Simulation summary

Formula & Space group & Case & Theory & Remark & Result \\
\hline
Cu(dmap)2 adsorbed on Al-terminated θ-CuAl2(001) precovered with 2.7 CH3CH(CH2)CH3 per nm² & - & 1.83 nm² cell, dmap: 1-dimethylamino-2-propoxide & r2SCAN+rVV10//rev-vdW-DF2 & the same calculation in rev-vdW-DF2 missed its lab check on clean surfaces; the surface itself rearranges; the layer rearranges into a higher form than its reference, and a lower one may exist; a bond is so stretched that an adsorbate may be little more than its pieces; the search may have missed a lower arrangement of the layer; the clean surface was searched harder than the layer; it binds differently on the clean surface & adsorption energy penalty vs. the clean surface (positive = weaker binding) 0.35 eV \\
Ge(OH)$_3$–OGe(OH)$_3$ + H2O (aqueous Ge–O cleavage, GeO$_2$ cluster model) & - & associative reaction in pure water with 2 more waters included explicitly & ωB97M-V/SMD//B3LYP-D4 & this method missed its lab check; the change with temperature is unreliable & Gibbs energy of activation at 80 °C taken as the largest increase from the reactants or any preceding minimum 71.6 kJ/mol; common logarithm of the transition-state theory (TST) rate per bond per second in pure water at 80 °C 2.3; Gibbs energy of activation at 160 °C taken as the largest increase from the reactants or any preceding minimum 89.3 kJ/mol; common logarithm of the transition-state theory (TST) rate per bond per second in pure water at 160 °C 2.2 \\
a-SiO$_2$ functionalized with OH at 4.1 groups/nm² & - & O atom (in C2H5OSb; bonded to C and Sb) of the adsorbed product of the step O-H* + O-Sb(OEt)2* → (O)2Sb(OEt)* + EtOH (earlier: Sb(OEt)3 binds at O-H and loses OEt as EtOH), coverage 0.69 × 10¹⁴ cm⁻² & r2SCAN ΔSCF on r2SCAN+rVV10 geometries & not checked against measurements; one small patch, and a learned potential made the glass; the surface is metastable, as it has a lower form; the product may have lower forms; less sure, as electrons probably drifted into a level that the hole pulls down & core-level O 1s binding-energy shift (relative to O bonded to C and Sb in gaseous Sb(OEt)3) 0.07 eV; final-state (screening) part of the O 1s shift (relative to O bonded to C and Sb in gaseous Sb(OEt)3) -0.57 eV \\
Rh(CH2CHCHCH2)Cp adsorbed on Rh(111) precovered with 7.6 CO per nm² & - & 1.57 nm² cell & rev-vdW-DF2 & this method missed its lab check on clean surfaces & formation energy (against Rh(CH2CHCHCH2)Cp(g)) -2.52 eV; adsorption energy penalty vs. the clean surface (positive = weaker binding) 0.32 eV \\
cadmium telluride & - & P–As defect pair (P$_{\mathrm{Te}}$–As$_{\mathrm{Te}}$), charge +1, Cs symmetry, local vibrational mode: the 3rd highest of 4 & r2SCAN & - & ω$_{harm}$ 249 cm-1; harmonic frequency calculated in the 64-atom host supercell with one k-point 258 cm-1 \\
a free-standing (01-12) film of 8 cation layers cut from α (corundum, R-3c) Al2O3 & - & indexed on a 4.8 × 4.8 × 13.0 Å cell, with 1 × (O replaced by 2 Cl) on each face per 24 Å² cell & r2SCAN+rVV10 & not checked against measurements & eff. coordination no., cation layer 1 from the surface, avg. of both faces 4.8; eff. coordination no., cation layer 2 from the surface, avg. of both faces 4.8; eff. coordination no., cation layer 3 from the surface, avg. of both faces 5.7; eff. coordination no., cation layer 4 from the surface, avg. of both faces 5.8 \\
clean Ru(0001) & - & band of the W-C stretch of C bonded to O and W (mixed with the skeletal bend at C bonded to O and Ru; 2 modes per cell) at the reacting site after the step W(CO)5* → W(CO)4* + CO* (earlier: W(CO)6 dissociates at its bond to CO), simulation cell of 1.0 nm² & r2SCAN+rVV10 & the product may have lower forms & average bond length for the stretching mode 2.028 angstrom; Cartesian force constant of the bonded pair projected onto the bond axis 9.7 eV/Å²; fraction of the band's vibrational character from the assigned motion 53 % \\
the aqueous cleavage of the Si-O bond of Si(SiH3)3-OH (a cluster model of silicon) by water & - & 3 further explicit waters, in pure water, an alternative to the lowest path found, associative path & DLPNO-CCSD(T)/CBS//B3LYP-D4 plus ωB97M-V/SMD solvation & this method missed its lab check & Gibbs energy of activation at 25 °C taken as the largest increase from the reactants or any preceding minimum 118.8 kJ/mol \\
monoclinic hafnium oxide & - & Sr–Nb defect pair (Sr$_{\mathrm{Hf}}$–Nb$_{\mathrm{Hf}}$), spin-1/2 center with charge -2 and roughly C1 symmetry & PBEsol on HSE06 geometries & - & net spin magnetization summed over all Hf sites 0.10 electrons; net spin magnetization summed over all Nb sites 0.66 electrons; net spin magnetization summed over all O sites 0.24 electrons; net spin magnetization summed over all Sr sites 0.00 electrons \\
bare TiSi$_2$ (001) substrate (C54 phase) & - & C atom (bonded to 3 H and Si; one of 3 alike) of intact adsorbed SiMe3(NMe2), coverage 0.64 × 10¹⁴ cm⁻² & RPBE ΔSCF on r2SCAN+rVV10 geometries & not checked against measurements; the thin slab distorts; the surface is metastable, as it has a lower form; a bond of the surface opens; the hole is probably overscreened in this small cell; a charge-transfer final state, so the main line may lie higher & core-level C 1s binding-energy shift (relative to C bonded to 3 H and Si in gaseous SiMe3(NMe2), after adding the adsorbate-free surface's work function) -0.55 eV \\
a 4-atom Sn cluster on TiN(111), with a full layer of F in the places of the next N & - & lowest form found, unreacted with the surface & PBEsol & the same calculation in r2SCAN+rVV10 missed its lab check; rests on an intact structure that is metastable against reacting with the surface; an idealized termination & average adatom–adatom binding energy per atom of the cluster, isolated-adatom reference (positive = attractive) 2.24 eV; detachment energy of one atom to an isolated adatom 3.61 eV \\
a-InGaO (In:Ga = 1:2) & - & O atom (bonded to 1 In and 2 Ga; 3.95 Å from the defect) at interstitial H (charge -1; as a hydroxyl; nearest metals In at 2.5 Å, In at 2.5 Å, In at 2.5 Å, Ga at 2.9 Å and Ga at 3.1 Å) & r2SCAN & not checked against measurements; a learned potential made the glass; metals trap two of the electrons, and in HSE06 such forms are almost never as stable as charge +1; includes a lasting rearrangement of the glass; without the cell's charged background, about 0.2 eV higher per unit of positive charge; with the core hole its sign may differ & O 1s binding energy shift without final-state effects, relative to the O average in the defect-free film 0.09 eV; change in the atom's initial-state O 1s binding energy on introducing the defect 0.16 eV \\
gaseous V(O)H2 & - & name: dihydridooxovanadium & binary-encounter-Bethe (BEB) theory on G0W0 levels//ωB97X-D3(BJ) & not checked against measurements & total ionisation cross section σ$_{ion}$ for 10 eV electrons 0.00588 Å²; total ionisation cross section σ$_{ion}$ for 12 eV electrons 0.207 Å²; total ionisation cross section σ$_{ion}$ for 15 eV electrons 1.08 Å²; total ionisation cross section σ$_{ion}$ for 20 eV electrons 2.56 Å²; total ionisation cross section σ$_{ion}$ for 30 eV electrons 4.39 Å²; total ionisation cross section σ$_{ion}$ for 50 eV electrons 5.87 Å² \\
hexagonal niobium nitride & P-6m2, no. 187 & Bi diffusion by exchange with a vacancy, substituting for Nb, as a complex with a vacant Nb site & r2SCAN & this method missed its lab check & activation energy of diffusion at a fixed vacancy concentration 2.53 eV \\
bare (010) facet of the β polymorph of Ga$_2$O$_3$ & - & ordered monolayer of the carboxylic acid C7H6O2 (R-COOH → RCOO* + H*, R = phenyl, H* on a surface anion), 2.91 molecules per square nanometre, with 2 in the computational cell & r2SCAN+rVV10 on rev-vdW-DF2 geometries & not checked against measurements; the uncoated surface has a lower, rebuilt form & average reaction energy per adsorbate (uncoated surface and gas as reference, negative = favourable) -3.20 eV \\
Ge dangling bond with two Ge and one Si back-bond near the SiO$_2$/Si$_{0.25}$Ge$_{0.75}$(001) interface, the Si$_{0.25}$Ge$_{0.75}$ relaxed & - & 0.5 Å into the Si0.25Ge0.75 from interface 2, total charge 0, reaction: Ge• + HF → Ge-F + H & LC-ωPBE & one path at one site in one model; the released atom ends up bonded, not free; not checked against measurements & initial-state energy relative to the isolated neutral dangling bond and gas-phase HF 0.01 eV; energy of the transition state with respect to the neutral dangling bond plus free HF 1.43 eV; final-state energy relative to the isolated neutral dangling bond and gas-phase HF -0.29 eV \\